amorphous InGaZnO4, In atom (bonded to 5 O; to 6 O without the defect; 2.47 Å from the defect) at an O vacancy (charge 0; the missing O was bonded to 3 In and 1 Zn; nearest metals Zn at 1.6 Å, In at 1.6 Å, In at 2.3 Å, In at 2.5 Å and Ga at 3.6 Å); r2SCAN (remark: not checked against measurements; a learned potential made the glass; with the core hole its sign may differ); initial-state In 1s core-level shift (CLS) from the mean In binding energy in the defect-free film 0.21 eV; initial-state contribution to the In 1s binding energy shift, referenced to the same atom with no defect present 0.34 eV